Calculated properties

amorphous Si3N4 functionalized with NH2 (4.3/nm²) and NH (4.3/nm²), etch step (*N)2(*NH)Si(NH2) + HF(g) + HF(g) → (*N)(*NH)SiF(NH2) + *NH + HF(g) (HF breaking the Si-N back bond (to *N), with a second HF as the proton's relay), four-coordinate Si site, Si-N = 1.71/1.71/1.81/1.85 Å in the initial state, 1.81 Å bond dissociates, 1.16 nm² periodic cell by r2SCAN+rVV10 (remark: its edge-sharing tetrahedra may be unusually reactive; one patch of a glass that a learned potential made; one site of one small amorphous model; the surface is metastable, as it has a lower form) → newly formed Si–F bond distance in the product state 1.69 Å, newly formed N–H bond distance in the product state 1.02 Å
gaseous MoO2F2, name: difluorodioxomolybdenum by ωB97M-V//ωB97X-D3(BJ) → contribution of molybdenum 4d atomic orbitals to the molecular orbital holding the excess electron in the relaxed anion 62 %, contribution of oxygen 2p atomic orbitals to the molecular orbital holding the excess electron in the relaxed anion 15 %, contribution of fluorine 2p atomic orbitals to the molecular orbital holding the excess electron in the relaxed anion 12 %, contribution of molybdenum 5s atomic orbitals to the molecular orbital holding the excess electron in the relaxed anion 4 %, fraction of the excess-electron orbital not spanned by the occupied free-atom shells at the anion equilibrium geometry 5 %, excess-electron orbital RMS radius (optimised anion) 1.4 Å
amorphous Ga-Zn mixed oxide with a molar Ga-to-Zn ratio of 2:1, O atom (bonded to 2 Ga and 2 Zn at 1.86 to 2.13 Å), defect-free quenched configuration #1 by HSE06 on r2SCAN geometries (remark: such values missed their lab check; a learned potential made the glass) → ¹⁷O C_Q -1.93 MHz
hydroxylated monoclinic ZrO2(-111) facet bearing 4.5 bridging OH groups per square nanometer, reaction O-H* + Ru(chd)(CO)3 → O-Ru(CO)3(chd·H)* (Ru(chd)(CO)3 = tricarbonyl(1,3-cyclohexadiene)ruthenium), in-plane cell area 1.33 nm² by ωB97M-V//r2SCAN+rVV10 (remark: not checked against measurements) → reaction energy from the separated reactants to the adsorbed products -0.22 eV
hydroxylated anatase TiO2(001) with 4.7 terminal OH/nm² after adsorption of 4.7 HF/nm², reaction HF(g) → HF(surface, split or whole), 1.28 nm² slab cell by HSE06//r2SCAN+rVV10 (remark: not checked against measurements; a rebuilt layer, which a real surface needn't reach) → avg. reaction energy, zero to current coverage -1.02 eV, incremental reaction energy, averaged from 3.1 per nm² up to this coverage -0.99 eV
amorphous In-Ga-Zn oxide (In:Ga:Zn = 1:1:2), O atom (bonded to 2 In, 1 Ga and 1 Zn; 3.69 Å from the defect) at an O vacancy holding two H (charge +2; as one H on metal and a hydroxyl; the missing O was bonded to 3 In and 1 Zn; nearest metals Zn at 1.9 Å, In at 2.0 Å, In at 2.3 Å, In at 2.9 Å and Zn at 3.7 Å) by r2SCAN (remark: not checked against measurements; a learned potential made the glass; without the cell's charged background, about 0.2 eV higher per unit of positive charge; with the core hole its sign may differ) → initial-state O 1s core-level shift (CLS) from the mean O binding energy in the defect-free film 0.09 eV, O 1s binding energy shift without final-state effects, relative to the same atom in the absence of the defect 0.01 eV
Co at the coincidence interface of Cu(111) with Ta-terminated trigonal Ta2N(0001), substituting on the most open Cu site, one solute atom per 0.72 nm², matched at 13:9 surface cells, rotated by 13.9°, Ta2N strained by -1.2% and -1.2% by r2SCAN (remark: not checked against measurements; an idealized interface, with no sites tried inside the Ta2N) → E_seg relative to a substitutional site in bulk Cu (negative if bound) -0.25 eV
C54 titanium disilicide (Fddd), yttrium atom occupying a titanium lattice site by PBEsol (remark: not checked against measurements) → change in defect formation energy at -1.5% volumetric strain under hydrostatic deformation 211 meV, change in defect formation energy at +1.5% volumetric strain under hydrostatic deformation -206 meV, formation energy relative to the unstrained crystal at -2% biaxial strain in the (001) plane 436 meV, formation energy relative to the unstrained crystal at +2% biaxial strain in the (001) plane -399 meV, ΔEf at -1% strain under uniaxial stress along [100] 96 meV, ΔEf at +1% strain under uniaxial stress along [100] -95 meV